NiPt4H5 (space group I-4) was studied in a learned potential, on a structure that the potential relaxed and DFT didn't, where its volume by a learned potential, on a structure that it relaxed and DFT didn't equals 8.88 Å³ per atom, its formation energy by a learned potential, on a structure that it relaxed and DFT didn't equals 0.146 eV per atom and its energy above rivals by a learned potential, on a structure that it relaxed and DFT didn't equals 190 meV per atom. Within r2SCAN+rVV10, V2MoO8 (space group P-1) (no spin) is found to have a computed band gap of 1.86 eV. KFeO2 (space group Pna21) was studied in r2SCAN+U, where its shear modulus equals 22 GPa and its Young's modulus equals 58 GPa. The (100) surface plane of aluminium phosphate (space group Cmmm) was studied in DFT-r2SCAN, where its ionization potential equals 7.73 eV.